r²SCAN predicts that tetragonal LuBi2O4I in P4/mmm has a r2SCAN coherence fraction κC/(κP + κC) at room temperature of 5 %, a ratio of maximum to minimum directional lattice thermal conductivity at room temperature from the Boltzmann transport equation with the r2SCAN functional of 5.17, a lattice contribution to the thermal conductivity along the least conducting axis at room temperature, calculated by solving the BTE with the r²SCAN functional of 1.27 W/m·K, a mean fractional phonon linewidth ⟨Γ/ω⟩ at room temperature from r²SCAN of 3.5 %, a lattice contribution to the thermal conductivity at room temperature, maximized over direction (Boltzmann equation, r2SCAN functional) of 6.56 W/m·K and a thermal-conductivity-weighted median phonon mean free path at room temperature from r2SCAN BTE calculations of 15.3 nm.